DFT results

Crystal, System, Functional, Remark, Result
Si(100)-(2×1)-H phase with all dimers doubly occupied as H–Si–Si–H, "gain peak (mostly the rock of CH3 bonded to O) in the infrared difference spectrum (after less before, reacting groups only, field normal to the surface, 20 cm-1 line width) of the step Si-H* + Si(nPr)(OMe)3 → Si-Si(nPr)(OMe)2* + MeOH, simulation cell of 1.2 nm²", r²SCAN+rVV10, "not checked against measurements; this method's intensities are noisy on Si and Ge, and weak ones by twofold or more; the product may have lower forms", "IR intensity increase ΔI per cell, as one line of the same peak height 2.1 km/mol"
bare Ru(0001) slab, "reaction SiH4 → SiH3* + H*, supercell area of 1.01 nm²", rev-vdW-DF2//r²SCAN+rVV10, not checked against measurements; other bonds change too, "reaction energy to the adsorbed products, relative to the separated reactants -2.98 eV"
Mg-substituted polar orthorhombic HfO2 with Mg on 3.12% of cation sites and 1.56% of the O sites vacant to compensate it, "in-plane cell vectors of the polar phase's (111) plane scaled by +3% biaxial strain, own orientation of lowest energy, one special quasi-random Hf31MgO63 cell", r²SCAN, not checked against measurements, film energy relative to the polar orthorhombic phase (Pca2_1) film 0.0 meV per formula unit
"Ge(OSiH3)3-SiH3 + CH3C(O)OOH reaction in water (Ge–Si bond oxidation, cluster model of SiGe under native oxide)", "with 3 extra water molecules treated explicitly, 1 mol L⁻¹ etchant, oxidation via a multistep mechanism", ωB97M-V/SMD//B3LYP-D4, this method missed its lab check; ωB97M-V's barriers for Ge and SiGe are far above those from measured etch rates, Δ‡G at 25 °C (greatest increase from the reactants or any preceding local minimum) 56.2 kJ mol⁻¹; log10 of the per-bond transition state theory rate in s⁻¹ at 25 °C in 1 M etchant 2.9; dilute-limit log k at 25 °C (k = second-order Eyring rate constant per bond in M⁻¹ s⁻¹) 4.4
Ru_Pt defect in a free-standing 1T-PtSe2 monolayer, -, r²SCAN+rVV10, not checked against measurements, formation energy when neutral (from hcp Ru and fcc Pt) 1.22 eV
"scandium-doped anatase TiO2 (12 f.u. cell, 3 Ti → Sc, 1 additional Sc inserted interstitially)", "energetically most favorable arrangement found, stress-free cell (P1), referred to ideal anatase axes with a ≤ b, mechanically clamped single-domain response at 0 K", PBEsol, "the same calculation in r2SCAN+rVV10 missed its lab check; functionals disagree over twofold along one direction; the cell is polar, so this may be a frozen ferroelectric's response", minimum principal static relative permittivity 19.8; second-largest principal static dielectric constant 35.1; highest principal value of the static permittivity tensor 60.7
Y-substituted polar orthorhombic ZrO2 with Y on 6.25% of cation sites and 1.56% of the O sites vacant to compensate it, "(001) film, εxx = εyy = -1%, single SQS cell (Zr30Y2O63), lowest unconstrained switching pathway found, 32 f.u. switched", r²SCAN+rVV10, not checked against measurements, ΔEsw (switching barrier) 26.7 meV per formula unit
SiH2CH3* fragmentation step giving CH3* + SiH2* on an Ni(111) slab, -, rev-vdW-DF2, -, C-Si separation at the saddle point for the dissociating bond 2.38 Å; modulus of the imaginary harmonic frequency of the transition structure on a rigid slab 178 cm⁻¹; total net Bader charge of the adsorbed species in the TS geometry 0.28 e; zero-point energy correction to the forward activation energy -0.02 eV